r2SCAN+rVV10 predicts that monoclinic LiTl3Sb2Se6 (C2/m) has a first-neighbor distance r(Li–Se) of 2.77 Å, a first-neighbor distance r(Sb–Se) of 2.80 Å and a first-neighbor distance r(Tl–Se) of 3.08 Å. r2SCAN+U predicts that Pb2MgFeO6 (R3) has a first-neighbor distance r(Fe–O) of 1.97 Å, a first-neighbor distance r(Mg–O) of 2.07 Å and a first-neighbor distance r(Pb–O) of 2.15 Å. r2SCAN gives tetragonal SrYB12 (P4/mmm) a shortest B–B distance of 1.63 Å, a first-neighbor distance r(Y–B) of 3.02 Å and a first-neighbor distance r(Sr–B) of 3.04 Å. r2SCAN+rVV10 gives Rb2AuBr2Cl2 (P-1) a first-neighbor distance r(Au–Cl) of 2.42 Å, a first-neighbor distance r(Au–Br) of 2.59 Å and a first-neighbor distance r(Rb–Cl) of 3.25 Å.